- (100) HfAuN surface (I4/mmm, no. 139), 3.9 Å film: optB88-vdW calculated smallest direct gap 1.042 eV
- (11$\bar{2}$0) LaFe surface (R$\bar{3}$m, no. 166), 7.9 Å film: HSEsol calculated band gap 0.00 eV
- Ba$_2$Pd$_4$SbS$_7$ (P1, no. 1), middle pair: r²SCAN+D3(BJ)-ATM calculated widest gap near the Fermi level 0.244 eV, calculated gap between filled and empty levels 0.244 eV
- RhPt$_6$Au (P4/mmm, no. 123), Zn dopant on an Au site (Zn$_\text{Au}$), 1 in 4: GGA-PBEsol density of states within about 0.4 eV of the Fermi level 1.381 states/eV per atom
- (11$\bar{2}$0) HfTeH$_2$ surface (R3m, no. 160), 7.1 Å film: HSE06 hybrid DFT surface energy 0.58 J/m2
- W$_2$Ni$_5$Pt (C2, no. 5), middle pair: r2SCAN meta-GGA density of states within about 0.4 eV of the Fermi level 0.507 states/eV per atom, interaction energy of the pair (negative for attraction) -0.310 eV
- RbKCl4 (P-1): PET-MAD-S 1.6 (machine-learned potential) volume 34.1 Å³/atom
- Sr$_2$CaAg$_2$ (P4/mbm, no. 127): r2SCAN meta-GGA density of states within about 0.4 eV of the Fermi level 0.642 states/eV per atom
- Nb$_5$S$_2$ (I4/mmm, no. 139): r2SCAN meta-GGA formation energy -0.67 eV/atom
- GaAl$_2$Te$_3$ (C2/m, no. 12), sheet, 1 layer: rVV10 calculated smallest direct gap 1.551 eV
- Mg$_3$HfTi$_2$N$_6$ (C2/m, no. 12): r2SCAN meta-GGA hole mass (harmonic mean over directions) 0.435 m_e
- (110) Ti$_2$Mo$_2$Ru surface (I4/mmm, no. 139), 6.5 Å film: rMS-RPBEl (remark: doubtful: it includes the strain energy of another functional's geometry) surface energy 2.72 J/m2